Simulation summary

F-terminated Ge(110) (one F per surface Ge atom), etch step (*Ge)(*GeF)GeF2 + HF(g) → (*GeF)GeF3 + *GeH (HF breaking the Ge-Ge back bond; once the site has reacted with 1 F2), 1.36 nm² cell
functional: r2SCAN+rVV10
d(Ge–F) of the new bond in the product: 1.76 angstrom
d(Ge–H) of the new bond in the product: 1.54 angstrom